First-principles data

According to r²SCAN, a Ga atom (with a share of the trapped electrons; neighbours O at 1.92, 1.95 and 1.96 Å; nearest metal Zn at 2.43 Å; 3.13 Å from the defect) at interstitial H (charge -1; as a hydroxyl; nearest metals Ga at 2.3 Å, Ga at 2.4 Å, Ga at 2.6 Å, Zn at 2.7 Å and Ga at 3.1 Å) in gallium zinc oxide (amorphous, 5 Ga per 1 Zn) (remark: a learned potential made the glass; metals trap two of the electrons) has an increase in s-electron count within the atomic sphere relative to the same atom without the defect of 0.19.